Calculated properties

Rh(111)/Pca2_1-Hf0.5Zr0.5O2(111)/Rh(111) junction in short circuit, 10 cation layers thick, ordered cation sublattice, fcc Rh matched to the film's in-plane cell, single-domain model with abrupt interfaces, polarization taken relative to cubic fluorite, P-tail interface
functional: r²SCAN+rVV10
remark: not checked against measurements
interlayer spacing between the last cation layer of the film and the first electrode layer: 2.88 angstrom
buckling of the first electrode layer: 0.12 angstrom
net Bader charge on the half of the electrode adjacent to the interface: 0.92 e/nm²
average net Bader charge of the outermost O in the film: -1.23 e
largest outward offset of the film's O from its terminal cation layer: 0.99 angstrom

fluorinated monoclinic HfO2(-111), with 18.3 F per nm², ligand transfer F* + NbCl5 → Cl* + NbFCl4, which hands Cl to a top Hf atom (originally bonded to 5 F and 3 O), 1.31 nm² cell
functional: RPBE//r²SCAN+rVV10
remark: not checked against measurements; the starting site has a lower form; the surface is metastable, as it has a lower form
relative energy of the most stable bound configuration found, referenced to the separated reactants: 0.14 eV

RuCl2(CO)3 on CH3-precovered Ru(0001) (3.9 CH3/nm²), 1.02 nm² of surface per periodic cell
functional: rev-vdW-DF2
remark: this method missed its lab check on clean surfaces; it may split as it lands
E_ads (negative if bound): -4.37 eV

reaction Rh(hfac)(CO)2* → Rh(CO)2* + hfac* on Rh(111) precovered with 4.5 C2H5 per nm², 1.57 nm² cell, hfac: hexafluoroacetylacetonate
functional: harmonic transition-state theory on optB88-vdW//rev-vdW-DF2
remark: the same calculation in rev-vdW-DF2 missed its lab check on clean surfaces' barriers; may be too fast, as any rise to the separated fragments isn't counted
log10 of the forward rate constant in s⁻¹ at 200 °C: -9.8
log10 of the forward rate constant in s⁻¹ at 300 °C: -6.0
log10 of the forward rate constant in s⁻¹ at 400 °C: -3.4
decadic logarithm of the reactive sticking coefficient at 300 °C in the absence of blocking by the layer: -4.4